Simulation summary

DFT (r2SCAN) gives the Ti2MoAu(110) surface in Fm-3m, No. 225 (film thickness 11.1 Å) a mean distance to the nearest neighbour of 2.689 Å, a distance between the film's outermost nuclei of 8.929 Å and a shortest distance between two atoms of 2.595 Å.
DFT (r2SCAN) gives Cd substituting for V in corundum-type V2O3 in R-3c (1 in 16) a density of states within about 0.4 eV of the Fermi level of 0.415 states/eV per atom, a spin polarisation near the Fermi level of 99.47 %, a net spin moment of the cell of 29 μB and a largest spin moment on one atom of 1.717 μB.